compound, symmetry, functional, remark, mean electron mass [m_e]
In2Ga2Se3Te, "P3m1, No. 156", r2SCAN+D3(BJ), -, 0.13
BaSrTi2O6, "P4mm, No. 99", PBEsol+U, -, 0.68
CdCl2-type NiCl2, -, rev-vdW-DF2, doubtful, 1.17
SnMgGe2N4, "Cm, No. 8", DFT (PBE), -, 0.57